DFT results

We ran GGA-PBEsol on a neutral antimony vacancy (V_Sb) in orthorhombic AlSb (aluminium antimonide) [Cmc2_1, No. 36] (32-atom simulation cell, +1.2% equibiaxial strain parallel to (11-20)) and found that its computed largest energy gap near the Fermi level is 0.402 eV and its computed energy of the lowest unoccupied state relative to the highest occupied state is 0.000 eV. In the lab, undoped AlSb (sphalerite, F-43m) shows a band gap of 1.6 eV (298 K).
When a neutral Ti vacancy in HfTiNb2N4 [Pmm2] (32-atom cell, from the pure elements) is calculated with GGA-PBE (remark: doubtful: it includes the strain energy of another functional's geometry), the defect formation energy is 3.68 eV.
When monoclinic AlInO3 [C2/m, No. 12] is calculated with GGA-PBE, the E_f is -2.27 eV atom⁻¹.
When a (11-20)-oriented surface of rhombohedral TiTaC2 [R-3m, No. 166] (4.7-Å-thick slab) is calculated with GGA-PBE, the density of states within about 0.2 eV of the Fermi energy is 0.515 states/eV per atom.
When an arsenic-on-selenium substitution (As_Se) (site 1 of 2) in trigonal Zn3SSe2 [P3m1, No. 156] (1 in every 8 substituted) is calculated with GGA-PBE, the ΔE_sub is 1.89 eV.
We ran GGA-PBE on a 2D slab of monoclinic HfZrSe2Te2 [C2/m, No. 12] (1L) (remark: doubtful: it includes the strain energy of another functional's geometry) and found that its E_f is -1.10 eV atom⁻¹.
We ran GGA-PBEsol on a (11-20)-oriented surface of trigonal Hg2SSe [P3m1, No. 156] (6.4-Å-thick slab) and found that its E_vac − E_CBM is 4.45 eV.
We ran GGA-PBE on monoclinic Hf2ZrSnO8 [Pm, No. 6] and found that its average distance from Zr to its 4 nearest neighbors is 2.061 angstrom and its average distance from Sn to its 4 nearest neighbors is 2.058 angstrom.